First-principles data

According to r2SCAN, L12 VPd3 (+0.8% equibiaxial strain in (111)) (remark: not the ground state; doubtful) has a total magnetic moment per atom of 0.35 μB per atom.
At the HSE06 level, B11 AgTi shows a DOS near E_F (about ±0.2 eV) of 0.333 states/eV per atom.
At the r2SCAN0 level, monoclinic NaY2AgSe4 in #10 (-3% axial strain in the [010] direction) shows a volume of 24.3 Å^3/atom.
According to PET-MAD-S 1.6 (machine-learned potential), GaAl4As4Sb in I-4m2 (remark: without LO-TO splitting) has a highest optical phonon frequency at Γ of 382 cm⁻¹.
According to r2SCAN, orthorhombic PtSiS in #29 has a m_e* of 0.27 m₀.
At the r2SCAN level, La3Cu2 in Fmmm shows a volume of 27.1 Å^3/atom.
At the DSH level, Rb2LuSbTe4 in P2/m shows a calculated band gap E_g of 1.94 eV.
At the r2SCAN level, orthorhombic SrLaFe in #63 shows a DOS near E_F (about ±0.2 eV) of 0.981 states/eV per atom, a spin polarization P close to the Fermi level of -27.82 % and a largest single-site spin moment (m_max) of 2.732 μ_B.
At the r2SCAN+rVV10 level, orthorhombic Pb3Si2C3 in #42 (remark: doubtful: it includes the strain energy of another functional's geometry) shows a ΔH_f of 0.74 eV per atom.
At the PBEsol level, MgGe2 in R-3m shows a resistivity–mean free path product in the basal plane of 23.25 10⁻¹⁶ Ω m² and a ρλ product along [001] of 12.10 10⁻¹⁶ Ω m².
According to HSE06, Rb2In2PbSn in P4mm (remark: without LO-TO splitting) has a highest optical phonon frequency at Γ of 138 cm⁻¹.
According to PBEsol+D3(BJ), orthorhombic Mg2HgSTe2 in #44 has a volume of 29.0 Å^3/atom.
At the rev-vdW-DF2 level, tetragonal MoWO6 in #85 shows a ΔH_f of -2.19 eV per atom.
According to PBEsol, orthorhombic Cs2SnBr2Cl2I2 in #69 has a ΔH_f of -1.37 eV per atom.
At the PET-OMAD-S (machine-learned potential) level, monoclinic GaAl5N5As in #8 shows a θ_D from the mean sound velocity of 674.2 K.
According to MACE-MPA-0 (machine-learned potential), tetragonal ScNbGe in #129 (remark: doubtful: the cell is unstable against strain in DFT) has a second-order elastic constant C11 of 155.4 GPa, a second-order elastic constant C12 of 155.3 GPa, a second-order elastic constant C13 of 61.10 GPa, a second-order elastic constant C33 of 195.6 GPa and a second-order elastic constant C44 of 59.64 GPa.
According to PET-OMAD-S (machine-learned potential), monoclinic Li2YSbTe2Se2 in #10 has a volume of 25.2 Å^3/atom.
At the r2SCAN level, tetragonal NiCu2 in #139 shows a DOS near E_F (about ±0.2 eV) of 0.606 states/eV per atom, an average band velocity magnitude at E_F of 4.871 10⁵ m/s, a polarization-averaged intraband plasma energy of 6.439 eV, a free-carrier plasma energy in the ab plane of 6.584 eV, a c-axis Drude plasma frequency of 6.140 eV and a ⟨ρλ⟩ (orientational average) of 6.707 10⁻¹⁶ Ω m².
At the MACE-MPA-0 (machine-learned potential) level, orthorhombic Ti3WCN in #44 shows a lowest optical phonon frequency at Γ (imaginary shown as negative) of 101.9 cm⁻¹.
At the SOGGA level, Ta3Co in P4/mmm shows a lowest optical phonon frequency at Γ (imaginary shown as negative) of 105.1 cm⁻¹.
According to GAM, tetragonal ZrRh2Ni in #123 has a DOS near E_F (about ±0.2 eV) of 1.289 states/eV per atom and an average band velocity magnitude at E_F of 2.606 10⁵ m/s.
According to PET-OMat-S (machine-learned potential), rhombohedral HgIn4Sb4Se in #160 has a compression modulus of 39 GPa.
At the PBEsol level, rhombohedral RbAuF6 in #166 (in the CsAuF6 lattice) (remark: without LO-TO splitting) shows a highest optical phonon frequency at Γ of 611 cm⁻¹.
According to r2SCAN, trigonal Si2CGe in #156 (+0.8% equibiaxial strain in (0001)) (remark: doubtful) has a c-axis Drude plasma frequency of 1.771 eV.